First-principles data

* missing Ga atom near the Al2O3/Ga-terminated GaAs(001) interface, depth 0.1 Å into GaAs from interface 1 (top cation-terminated GaAs(001)/Al2O3 interface), bonded to 2 As and 3 O: TASK (remark: one site in one model; includes a wider rearrangement of the stack; not converged with the cell's size; the same calculation in HSE06 missed its lab check) transition level above valence band of GaAs (-1/-3) 0.55 eV
* Ga vacancy near the interface between HfO2 and GaAs(110), GaAs side of interface 2, 7.1 Å in, lower GaAs (110) face against HfO2, 4 As first neighbours: DFT-r2SCAN (remark: one site in one model; one charge is only metastable; the defect moves or rebonds away from this site; the same calculation in HSE06 missed its lab check) transition level above valence band of GaAs (+3/+1) -0.17 eV, transition level above valence band of GaAs (+2/+1) -0.41 eV, transition level above valence band of GaAs (0/-1) -0.06 eV